Computed values

crystal  symmetry  case  functional  result
TiSnS4  Imma  uniaxial strain ∥ [001]: +1%  PBE  atomic volume 22.6 Å3/atom
Ge3SiO8  R-3  +2.4% biaxial strain in the (0001) plane, other dimensions held  GLLB-SC  theoretical band gap 2.74 eV